Q: What does PBEsol give for P on the N site (site 1 of 3) in C2N5Zr7 (P-1) (sublattice concentration 1/10)?
A: The substitution energy E_sub is 2.9 eV.

Q: What does r²SCAN give for P on the Te site in AsSn3Te2 (P-1) (sublattice concentration 1/12) (remark: doubtful: it includes the strain energy of another functional's geometry)?
A: The substitution energy E_sub is 0.9 eV.

Q: What does PET-OMat-S (machine-learned potential) give for Mg substituting for Cd in CdZn3O4 (Pmn21) (1 in 4)?
A: The substitution energy E_sub is -3.2 eV.

Q: What does HSE06 give for As on the Ti site in B11 AuTi (sublattice concentration 1/16)?
A: The substitution energy E_sub is 0.9 eV.

Task: estimate the rev-vdW-DF2 result for Au on the Al site (site 1 of 2) in D022 tantalum trialuminide (sublattice concentration 1/27) (remark: doubtful: it includes the strain energy of another functional's geometry).
Answer: substitution energy E_sub 0.5 eV

Q: What does SevenNet-0 (machine-learned potential) give for Si on the Ge site in AlCoGe (P4/nmm) (sublattice concentration 1/8)?
A: The substitution energy E_sub is -0.4 eV.

Q: What does PBEsol give for Cd on the In site in CuIn (P63/mmc) (sublattice concentration 1/12) (remark: doubtful)?
A: The substitution energy E_sub is 0.0 eV.

Task: estimate the PET-MAD-S 1.6 (machine-learned potential) result for Na on the Zr site (site 3 of 3) in Ru4ScZr5 (P4/mmm) (sublattice concentration 1/20).
Answer: substitution energy E_sub 2.7 eV

Task: estimate the HSE06 result for Gd on the Sc site (8-fold site) in Sc5Si3 (P63/mcm) (sublattice concentration 1/20) (remark: doubtful: it includes the strain energy of another functional's geometry).
Answer: substitution energy E_sub 0.8 eV

Task: estimate the PBEsol result for Hf on the Ta site (site 2 of 2) in C5Ta4Ti (R-3m) (sublattice concentration 1/16).
Answer: substitution energy E_sub -0.8 eV

Q: What does PBEsol give for Li on the Cu site in CuSb3Zr5 (P63/mcm) (sublattice concentration 1/4)?
A: The substitution energy E_sub is 0.9 eV.

Q: What does r2SCAN+rVV10 give for Fe on the Rh site (next to 8 Rh and 4 Ru) in Rh5Ru4 (I4/mmm) (sublattice concentration 1/15)?
A: The substitution energy E_sub is 0.3 eV.